Simulation summary

According to r2SCAN meta-GGA, the (100) surface of LaN$_3$W (space group Pna2$_1$, #33) has a surface energy σ of 1.55 J/m².
According to r2SCAN meta-GGA, the (01-11) surface of Ti2Re (space group P-3m1) has a surface energy σ of 2.44 J/m².
At the DFT (PBEsol) level, the (101) surface of Al$_5$GeZr$_2$ (space group Cmmm, #65) shows a surface energy σ of 1.57 J/m².
According to r2SCAN+rVV10, the (01$\bar{1}$2) surface of LiO$_3$Pa (space group R$\bar{3}$m, #166) has a surface energy σ of 0.88 J/m².
According to RPBE, the (011) surface of Pd$_9$Te$_4$ (space group P2$_1$/c, #14) (remark: perhaps lowered by a distortion) has a surface energy σ of 0.50 J/m².
At the r2SCAN meta-GGA level, the (103) surface of SrCu2Si2 (space group I4/mmm) shows a surface energy σ of 1.00 J/m².
At the DFT (PBEsol) level, the (111) surface of InMgRh (space group F$\bar{4}$3m, #216) shows a surface energy σ of 0.92 J/m².
At the r2SCAN meta-GGA level, the (01$\bar{1}$2) surface of CN$_4$Ta$_5$ (space group R$\bar{3}$m, #166) shows a surface energy σ of 2.84 J/m².
According to r2SCAN meta-GGA, the (010) surface of Bi$_2$O$_3$ (space group P2$_1$2$_1$2, #18) has a surface energy σ of 0.37 J/m².
At the r2SCAN+rVV10 level, the (110) surface of CF$_2$O$_4$S (space group Cmm2, #35) shows a surface energy σ of 0.12 J/m².
At the r2SCAN meta-GGA level, the (201) surface of Cs$_3$N$_8$Si$_2$W$_2$ (space group Pmm2, #25) (remark: perhaps lowered by a distortion) shows a surface energy σ of 0.87 J/m².
According to r2SCAN meta-GGA, the (10$\bar{1}$3) surface of alpha-Zr has a surface energy σ of 1.89 J/m². In the lab, Zr (α (hcp), P63/mmc) shows a mean surface energy of 1.9 J/m².
According to r2SCAN meta-GGA, the (3$\bar{2}$$\bar{1}$2) surface of AlOsRu$_6$Zr$_6$ (space group R$\bar{3}$, #148) has a surface energy σ of 2.38 J/m².
At the r2SCAN meta-GGA level, the (10$\bar{1}$2) surface of AuBaSb (space group P6$_3$/mmc, #194) shows a surface energy σ of 0.58 J/m².
At the r2SCAN+rVV10 level, the (001) surface of KPtGa4Ge2 (space group P4/mmm) shows a surface energy σ of 0.55 J/m².
According to r2SCAN+rVV10, the (11-1) surface of Cs2C2O4 (space group P21/c) has a surface energy σ of 0.35 J/m².